RbCeSi2O6 (C2/c)
functional: r²SCAN+U
E_above_hull: 41 meV/atom
density: 4.34 g/cm^3

YCu4Si3 (P4/mmm)
functional: r²SCAN
Y 4d PDOS per atom integrated over occupied states: 2.3
mean energy of the filled yttrium 4d states measured from the Fermi level: -2.87 eV
Cu 3d PDOS per atom integrated over occupied states: 9.7
mean energy of the filled copper 3d states measured from the Fermi level: -3.66 eV
Si 3p PDOS per atom integrated over occupied states: 3.3
mean energy of the filled silicon 3p states measured from the Fermi level: -3.64 eV